Computed values

When an In atom (neighbours O at 2.03, 2.12, 2.18, 2.24 and 2.26 Å; nearest metal In at 3.08 Å; 3.99 Å from the defect) at an O vacancy (charge +2; the missing O was bonded to 3 In and 1 Zn; nearest metals Zn at 2.1 Å, In at 2.4 Å, In at 2.5 Å, In at 3.0 Å and Zn at 3.7 Å) in amorphous In-Zn mixed oxide with a molar In-to-Zn ratio of 2:1 is calculated with HSE06 on r2SCAN geometries (remark: such values missed their lab check, which had only other elements; a learned potential made the glass; includes a lasting rearrangement of the glass), the C_Q(¹¹⁵In) is 369 MHz and the asymmetry ηQ of the quadrupole coupling tensor is 0.44.

We ran r²SCAN on an In atom (bonded to 5 O; to 6 O without the defect; 2.50 Å from the defect) at an O vacancy holding one H (charge +1; as H on metal; the missing O was bonded to 2 In and 2 Zn; nearest metals Zn at 1.8 Å, In at 2.0 Å, In at 2.5 Å, Zn at 2.7 Å and In at 3.5 Å) in amorphous phase of In-Ga-Zn-O with 2:1:3 cation stoichiometry (remark: such values missed their lab check, which had only other elements; a learned potential made the glass) and found that its C_Q(¹¹⁵In) is -204 MHz and its asymmetry ηQ of the quadrupole coupling tensor is 0.88.

When an In atom (bonded to 5 O at 2.11 to 2.15 Å) in amorphous In-Ga-Zn oxide (In:Ga:Zn = 3:2:1) (defect-free, quenched sample 3) is calculated with LAK on r2SCAN geometries (remark: such values missed their lab check, which had only other elements; a learned potential made the glass), the C_Q(¹¹⁵In) is -158 MHz.

When an In atom (bonded to 6 O; 3.70 Å from the defect) at an O vacancy (charge +2; the missing O was bonded to 3 Ga; nearest metals Ga at 1.9 Å, Ga at 1.9 Å, Ga at 2.0 Å, Ga at 3.5 Å and Ga at 3.6 Å) in amorphous In-Ga mixed oxide with a molar In-to-Ga ratio of 1:5 is calculated with LAK on r2SCAN geometries (remark: such values missed their lab check, which had only other elements; a learned potential made the glass), the C_Q(¹¹⁵In) is -158 MHz.

When an In atom (bonded to 7 O at 2.13 to 2.43 Å) in amorphous In-Ga mixed oxide with a molar In-to-Ga ratio of 2:1 (sample 3, generated by quenching, no defect introduced) is calculated with r2SCAN with semicore states (remark: such values missed their lab check, which had only other elements; a learned potential made the glass), the C_Q(¹¹⁵In) is -163 MHz.

When an In atom (bonded to 5 O and 1 H; to 6 O without the defect; 2.21 Å from the defect) at an O vacancy holding one H (charge +1; as H on metal; the missing O was bonded to 4 In; nearest metals In at 2.2 Å, In at 2.4 Å, In at 2.6 Å, In at 2.7 Å and Ga at 2.9 Å) in amorphous In-Ga mixed oxide with a molar In-to-Ga ratio of 3:1 is calculated with r²SCAN (remark: such values missed their lab check, which had only other elements; a learned potential made the glass), the C_Q(¹¹⁵In) is -268 MHz and the asymmetry ηQ of the quadrupole coupling tensor is 0.72.

When an In atom (bonded to 5 O; 3.17 Å from the defect) at interstitial H (charge -1; as a hydroxyl; nearest metals In at 2.5 Å, In at 2.7 Å, In at 2.9 Å, In at 2.9 Å and In at 3.1 Å) in amorphous In2O3 is calculated with LAK on r2SCAN geometries (remark: such values missed their lab check, which had only other elements; a learned potential made the glass; the structure isn't a minimum in HSE06; it may ionize in a larger cell; metals trap two of the electrons, and in HSE06 such forms are almost never as stable as charge +1), the C_Q(¹¹⁵In) is -100 MHz.

We ran r²SCAN on an In atom (bonded to 5 O; to 6 O without the defect; 3.90 Å from the defect) at an O vacancy holding one H (charge -1; as H on metal; the missing O was bonded to 1 In, 2 Ga and 1 Zn; nearest metals Ga at 1.7 Å, Zn at 2.1 Å, In at 2.3 Å, Ga at 2.6 Å and Ga at 3.4 Å) in amorphous phase of In-Ga-Zn-O with 1:4:1 cation stoichiometry (remark: such values missed their lab check, which had only other elements; a learned potential made the glass; metals trap two of the electrons, and in HSE06 such forms are almost never as stable as charge +1; includes a lasting rearrangement of the glass) and found that its C_Q(¹¹⁵In) is -249 MHz and its asymmetry ηQ of the quadrupole coupling tensor is 0.67.

We ran r²SCAN on an In atom (bonded to 6 O; 3.12 Å from the defect) at an O vacancy (charge +2; the missing O was bonded to 2 In and 1 Ga; nearest metals In at 2.0 Å, In at 2.3 Å, Ga at 2.5 Å, In at 3.1 Å and In at 3.4 Å) in amorphous phase of In-Ga-Zn-O with 2:1:1 cation stoichiometry (remark: such values missed their lab check, which had only other elements; a learned potential made the glass; includes a lasting rearrangement of the glass) and found that its C_Q(¹¹⁵In) is -171 MHz and its asymmetry ηQ of the quadrupole coupling tensor is 0.18.

We ran LAK on r2SCAN geometries on an In atom (with a share of the trapped electrons; neighbours O at 2.06, 2.14 and 2.15 Å; nearest metal In at 2.84 Å; 1.44 Å from the defect) at an O vacancy (charge 0; the missing O was bonded to 3 In; nearest metals In at 1.4 Å, In at 2.1 Å, In at 2.2 Å, Ga at 3.1 Å and Zn at 3.3 Å) in amorphous phase of In-Ga-Zn-O with 2:3:1 cation stoichiometry (remark: such values missed their lab check, which had only other elements; a learned potential made the glass) and found that its C_Q(¹¹⁵In) is -209 MHz and its asymmetry ηQ of the quadrupole coupling tensor is 0.07.

We ran HSE06 on r2SCAN geometries on an In atom (bonded to 5 O; 3.58 Å from the defect) at an O vacancy holding one H (charge +1; as H on metal; the missing O was bonded to 2 Ga and 1 Zn; nearest metals Ga at 1.8 Å, Zn at 1.9 Å, Ga at 2.8 Å, Ga at 3.2 Å and In at 3.5 Å) in amorphous In-Ga-Zn oxide (In:Ga:Zn = 10:1:1) (remark: such values missed their lab check, which had only other elements; a learned potential made the glass) and found that its C_Q(¹¹⁵In) is -338 MHz.

We ran HSE06 on r2SCAN geometries on an In atom (bonded to 6 O; to 5 O without the defect; 2.73 Å from the defect) at interstitial H (charge +1; as a hydroxyl; nearest metals Zn at 2.4 Å, Ga at 2.5 Å, In at 2.7 Å, In at 2.7 Å and In at 3.0 Å) in amorphous phase of In-Ga-Zn-O with 5:1:6 cation stoichiometry (remark: such values missed their lab check, which had only other elements; a learned potential made the glass; includes a lasting rearrangement of the glass) and found that its C_Q(¹¹⁵In) is -108 MHz.